DFT results

We ran anisotropic Eliashberg theory in r²SCAN on Mg₂CoB₆ in Pmma (spin-orbit: if heavy) and found that its anisotropic Migdal–Eliashberg critical temperature Tc (r²SCAN, SOC-corrected where applicable) is 0.0 K.